Crystal, System, Theory, Remark, Isotropic hyperfine coupling constant of ¹⁷⁷Hf [MHz], ¹⁷⁷Hf anisotropic hyperfine parameter b (A∥ = a + 2b) [MHz]
monoclinic hafnium dioxide, "F_O–F_O pair, charge -1, spin 1/2, on the O site with 3 Hf at a mean 2.08 Å and the O site with 3 Hf at a mean 2.08 Å, about C1 symmetry, nucleus: Hf with 6 O at 2.03 to 2.34 Å, 3.08 Å from the atom with the most spin", PBEsol on HSE06 geometries, "hardly checked against measurements for such a metal; the orbital term is left out, and may be large; the isotropic part lacks core polarization", 5.82, 4.33